Relaxed structures from a DFT study of the gas-phase protolysis ReF6 + CH3OH → Re(CH3O)F5 + HF

They can include metastable forms and fragments. Learned potentials proposed many of the starting structures.

A free molecule (1 C, 5 F, 3 H, 1 O and 1 Re atoms, doublet), relaxed in ωB97X-D3(BJ):
11
pbc="F F F"
Re 1.032 0.495 0.216
C -1.601 -0.75 -0.518
H -2.069 -0.923 -1.496
H -1.403 -1.699 0.003
H -2.219 -0.089 0.109
O -0.352 -0.104 -0.728
F 2.307 1.012 1.413
F 1.215 2.102 -0.692
F -0.205 1.282 1.385
F 2.344 -0.221 -0.882
F 0.951 -1.105 1.19
